formula  case  method  e²qQ/h of ²⁷Al [MHz]  atomic spin population (Voronoi partitioning) [electrons]
alpha-aluminum(III) oxide  N$_{i}$, charge 0, spin 1/2, about C1 symmetry, nucleus: Al with 6 O at 1.72 to 1.98 Å, 2.51 Å from the atom with the most spin  r2SCAN on HSE06 geometries  -15.2  0.004